C$_3$Hf$_2$NV$_2$ (Pmmm, No. 47) / GGA-PBEsol / D(E) averaged from about 0.4 eV below to about 0.4 eV above E$_F$ 0.516 states/eV per atom
FI$_2$KSn (P2$_1$/m, No. 11) / r²SCAN+D3(BJ) / E$_f$ -1.75 eV atom⁻¹
Se$_2$Te$_2$TiZr, freestanding sheet / HISS / work function φ 5.04 eV
CuIn$_2$Ni$_2$(10$\bar{1}$0) slab (P$\bar{3}$m1, No. 164), 14.3 Å thick layer / r²SCAN / D(E) averaged from about 0.2 eV below to about 0.2 eV above E$_F$ 0.560 states/eV per atom
GeMo$_3$Nb$_3$Sn (R3, No. 146), neutral germanium antisite on the tin site, 32 atoms per supercell, pure elements as reference / HSE (remark: doubtful: it includes the strain energy of another functional's geometry) / defect formation energy -0.69 eV
Mo$_2$V$_7$W$_2$(100) slab (C2/m, No. 12), 16.2 Å thick layer / GGA-PBEsol / D(E) averaged from about 0.2 eV below to about 0.2 eV above E$_F$ 1.085 states/eV per atom
Rh2O3(II)-type iron(III) oxide(100) slab (Pbcn, No. 60), 3.4 Å thick layer / HSE / maximum local spin moment 4.028 μB
Co$_2$Se$_2$Tl (I4/mmm, No. 139) / BEEF-vdW / net magnetization 0.35 μB per atom
wakefieldite (yttrium orthovanadate) / optB88-vdW / calculated widest DOS gap near the Fermi level E$_F$ 3.016 eV / calculated energy gap between occupied and unoccupied states 3.016 eV; vs experiment: band gap = 3.8 eV
LaO$_6$SbSr$_2$ (P2$_1$/c, No. 14) / HSE / calculated widest DOS gap near the Fermi level E$_F$ 5.519 eV / calculated energy gap between occupied and unoccupied states 5.519 eV
InRuZr$_6$ (R$\bar{3}$, No. 148), neutral ruthenium vacancy, 32 atoms per supercell, pure elements as reference / GGA-PBEsol / defect formation energy 2.81 eV
Mg$_2$Pd$_3$Pt (Cmmm, No. 65) / GGA-PBEsol / calculated band gap 0.00 eV